Calculations on the band of the Si-O stretch of OH bonded to Si (mixed with the motion of the slab's own bonds; bend of OH bonded to Si; 2 modes per cell) at the reacting site before the step O-SiMe3* + ZnEt2 → O-ZnEt* + SiMe3Et (earlier: SiMe3(NMe2) binds at O-H and loses NMe2 as HNMe2) on α-cristobalite SiO<sub>2</sub>(101) surface with 4.9 single silanol groups per nm² (lateral cell size 1.6 nm²) with PBEsol (remark: not checked against measurements; rough, from few k-points) yield an IR intensity per cell summed over both in-plane directions of 170 km/mol.